Sn₂GeSiO₈ [Cmmm] by rigid-ion Morse (force field) -> lowest q = 0 optical phonon frequency ν_opt (minus sign if imaginary) 54.20 cm^-1
Zn4InAlO7 [P63/mmc] by DFT (PBE) -> lowest q = 0 optical phonon frequency ν_opt (minus sign if imaginary) 26.84 cm^-1
hexagonal tantalum diboride, +1.5% (0001) biaxial strain, out-of-plane dimension fixed by DFT (PBEsol) -> lowest q = 0 optical phonon frequency ν_opt (minus sign if imaginary) 387.0 cm^-1
VCoSi [F-43m], -2% biaxial strain in the (001) plane by DFT (PBEsol) -> lowest q = 0 optical phonon frequency ν_opt (minus sign if imaginary) 303.1 cm^-1
RbLi4La [P6/mmm], -2% uniaxial strain along [0001] by MACE-MPA-0 (machine-learned potential) -> lowest q = 0 optical phonon frequency ν_opt (minus sign if imaginary) 25.24 cm^-1
RuCrCN [P6₃mc] by SevenNet-l3i5 (machine-learned potential) -> lowest q = 0 optical phonon frequency ν_opt (minus sign if imaginary) -76.75 cm^-1
ordered Mg₀.₅Zn₀.₅Te [R3m] by SevenNet-l3i5 (machine-learned potential) -> lowest q = 0 optical phonon frequency ν_opt (minus sign if imaginary) 39.27 cm^-1
Mg₂Zn₃S₄Se [R3m] by PET-OMAD-S (machine-learned potential) -> lowest q = 0 optical phonon frequency ν_opt (minus sign if imaginary) 43.13 cm^-1
D019 Ti3Ga [P63/mmc] by DFT (PBEsol) -> lowest q = 0 optical phonon frequency ν_opt (minus sign if imaginary) 133.4 cm^-1
rock salt lead(II) selenide [Fm3̄m], -0.8% uniaxial deformation along [110] by PET-MAD-S 1.6 (machine-learned potential) -> lowest q = 0 optical phonon frequency ν_opt (minus sign if imaginary) 44.00 cm^-1
HgSe₂ [Pa3̄] by MACE-MPA-0 (machine-learned potential) -> lowest q = 0 optical phonon frequency ν_opt (minus sign if imaginary) 10.69 cm^-1
Zn₃SeTe₂ [P3m1] by Stillinger-Weber (force field) -> lowest q = 0 optical phonon frequency ν_opt (minus sign if imaginary) 54.86 cm^-1
θ-CuGa₂, (001)-plane biaxial strain: -1.5% by vdW-DF-cx -> lowest q = 0 optical phonon frequency ν_opt (minus sign if imaginary) 68.41 cm^-1
Hg5ZnSSe5 [Pm] by Stillinger-Weber (force field) -> lowest q = 0 optical phonon frequency ν_opt (minus sign if imaginary) 39.20 cm^-1
Ti4C3N [Pm-3m], +3% uniaxial strain along [001] by GFN1-xTB (tight binding) -> lowest q = 0 optical phonon frequency ν_opt (minus sign if imaginary) 199.5 cm^-1
ZrTe₂ (zirconium ditelluride), freestanding sheet by PET-OMAD-S (machine-learned potential) -> lowest q = 0 optical phonon frequency ν_opt (minus sign if imaginary) 99.26 cm^-1
BaGeO₃ (barium germanate) [Amm2] by DFT (PBE) -> lowest q = 0 optical phonon frequency ν_opt (minus sign if imaginary) 94.13 cm^-1
C (carbon), freestanding sheet, biaxially strained in plane by -0.8% by PET-OMat-S (machine-learned potential) -> lowest q = 0 optical phonon frequency ν_opt (minus sign if imaginary) 862.3 cm^-1
CdI2-type MgI2 [P-3m1], -0.8% biaxial strain in the (0001) plane by r2SCAN+D3(BJ) -> lowest q = 0 optical phonon frequency ν_opt (minus sign if imaginary) 67.02 cm^-1
Cd2HgF6 [Immm] by DFT (LDA) -> lowest q = 0 optical phonon frequency ν_opt (minus sign if imaginary) 79.51 cm^-1
wurtzite indium(III) phosphide [P6₃mc] by GFN1-xTB (tight binding) -> lowest q = 0 optical phonon frequency ν_opt (minus sign if imaginary) 46.28 cm^-1
HfZrGeSnO8 [I-4] by DFT (PBEsol) -> lowest q = 0 optical phonon frequency ν_opt (minus sign if imaginary) 47.03 cm^-1
SrPbTi₂O₆ [Amm2] by MACE-MPA-0 (machine-learned potential) -> lowest q = 0 optical phonon frequency ν_opt (minus sign if imaginary) 20.67 cm^-1
CuCNSe [R3m] by MACE-MPA-0 (machine-learned potential) -> lowest q = 0 optical phonon frequency ν_opt (minus sign if imaginary) 87.48 cm^-1
RbLiMgF4 [P4/mmm] by DFT (PBEsol) -> lowest q = 0 optical phonon frequency ν_opt (minus sign if imaginary) -58.14 cm^-1
SrSn₂As₂ [R3̄m], (0001)-plane biaxial strain: -0.8% by DFT (PBEsol) -> lowest q = 0 optical phonon frequency ν_opt (minus sign if imaginary) 64.45 cm^-1
Hf3Ta2NbC6 [C2/m] by PET-MAD-S 1.6 (machine-learned potential) -> lowest q = 0 optical phonon frequency ν_opt (minus sign if imaginary) 95.51 cm^-1
In2AlAsSb2 [P3m1], +3% biaxial strain in the (0001) plane by DFT (r2SCAN) -> lowest q = 0 optical phonon frequency ν_opt (minus sign if imaginary) 38.16 cm^-1
zinc-blende HgSe [F-43m], -1.2% biaxial strain in the (001) plane by PET-OMat-S (machine-learned potential) -> lowest q = 0 optical phonon frequency ν_opt (minus sign if imaginary) 114.9 cm^-1
Zn2AsBr [R3m], +1.5% shear strain between [0001] and [1-100] by PET-OMat-S (machine-learned potential) (remark: doubtful: it relaxed to a cell whose proportions differ from the given one's by over 8%) -> lowest q = 0 optical phonon frequency ν_opt (minus sign if imaginary) 38.18 cm^-1
CdHgSSe [P3m1], +1.5% [112̄0] uniaxial strain, lateral dimensions fixed by PET-OMat-S (machine-learned potential) -> lowest q = 0 optical phonon frequency ν_opt (minus sign if imaginary) 32.05 cm^-1
Na2PtO2 [Immm], +2.4% biaxial strain in the (001) plane, other dimensions held by PET-OMAD-S (machine-learned potential) -> lowest q = 0 optical phonon frequency ν_opt (minus sign if imaginary) 106.5 cm^-1